| Formula | Symmetry | Case | Theory | Remark | ΔEf [eV atom⁻¹] |
|---|---|---|---|---|---|
| MgCNi3 | Pm-3m | - | r2SCAN | doubtful: it includes the strain energy of another functional's geometry | -0.12 |
| MgGe2O5 | P-1 | - | LAK | doubtful: it includes the strain energy of another functional's geometry | -2.17 |
| Ti2NbZrSi4 | Pmm2 | - | revTPSS | doubtful: it includes the strain energy of another functional's geometry | -0.58 |
| SnPb3 | P-4m2 | - | SCAN | doubtful: it includes the strain energy of another functional's geometry | 0.09 |
| HfTiVN3 | C2/m | - | RPBE | doubtful: it includes the strain energy of another functional's geometry | -1.48 |
| Ti6CN5 | C2/m | - | PET-OMAD-S (machine-learned potential) | - | -1.82 |
| 4H-GeC | - | relaxed from P63mc polymorph 1 | SevenNet-0 (machine-learned potential) | - | 0.41 |
| RuTaBa2O6 | P4/mmm | - | PBEsol | - | -2.54 |